First-principles data

Task: estimate the PBEsol+SOC result for the (010) surface of CoMnS3 (P21/m, monoclinic) (6.5 Å slab) (remark: doubtful).
Answer: work function 5.3 eV

Q: What does MVS give for a neutral Al vacancy defect (v(Al)) (next to 3 P and 1 Sb) in Al4PAsSb2 (P3m1, trigonal) (32-atom host supercell) (remark: doubtful: the moment doesn't fit the electron count, so bands are partly filled on this k-mesh)?
A: The total magnetic moment per cell is 1.468 μB and the maximum local spin moment is 0.266 μB.

Task: estimate the r²SCAN result for a Ge-on-In substitution (Ge(In)) (site 4 of 6) in Au5Ag2In6Sb2 (P1, triclinic) (1/12 substitution).
Answer: electronic density of states near the Fermi level (within about 0.4 eV) 0.309 states/eV per atom

Task: estimate the SOGGA result for Ru4Rh5 (I4/mmm, tetragonal).
Answer: electronic density of states near the Fermi level (within about 0.4 eV) 1.017 states/eV per atom

Q: What does r2SCAN0 give for Sn5Ge8C (Cm, monoclinic)?
A: The computed electronic gap between occupied and empty levels is 0.092 eV.

Task: estimate the r²SCAN result for Ga4Al2PAs5 (Pm, monoclinic).
Answer: computed maximum bandgap in the neighbourhood of the Fermi energy 1.625 eV and computed electronic gap between occupied and empty levels 1.625 eV

Task: estimate the r²SCAN result for the (001) surface of Ti4SnTe8 (F-43m, cubic) (5.6 Å slab).
Answer: magnetic moment per atom 0.3 μB/atom

Task: estimate the HSE06+D3(BJ) result for a two-dimensional (2D) nanosheet of Hf2Ti2SnS10 (C2/m, monoclinic) (1 ML).
Answer: electron effective mass m* 0.47 m_0

Q: What does r2SCAN+SOC give for TiTaRu6 (P4/mmm)?
A: The electronic density of states near the Fermi level (within about 0.4 eV) is 1.102 states/eV per atom.

Q: What does LDA give for ZnAlGaSiAs4 (I-4, tetragonal) (remark: doubtful: the result may have an error that comes from the set-up or the analysis)?
A: The electron effective mass m* is 0.12 m_0.

Q: What does HSE06 give for the (001) surface of Rb2CdF4 (I4/mmm, tetragonal) (6.9 Å slab)?
A: The VBM depth below vacuum is 6.8 eV.

Task: estimate the MACE-MPA-0 (machine-learned potential) result for a Pd-on-Ni substitution (Pd(Ni)) in MoNiAl10 (R-3, rhombohedral) (1/4 substitution).
Answer: substitution energy -0.7 eV

Q: What does HSE12s give for the (010) surface of Ta2W2C3Si (C2/m, monoclinic) (6.1 Å slab) (remark: doubtful: it includes the strain energy of another functional's geometry)?
A: The surface energy σ is 2.5 J m⁻².

Q: What does B1WC give for Ba3Sc4O9 (R-3m, rhombohedral)?
A: The computed energy gap is 4.8 eV.

Q: What does MACE-MPA-0 (machine-learned potential) give for NaYSSe (R3m, rhombohedral)?
A: The formation energy is -1.8 eV atom⁻¹.

Q: What does r²SCAN give for an In-on-Zn substitution (In(Zn)) in Y2Ni3ZnGe4 (P-4m2, tetragonal) (1/4 substitution)?
A: The electronic density of states near the Fermi level (within about 0.4 eV) is 0.372 states/eV per atom.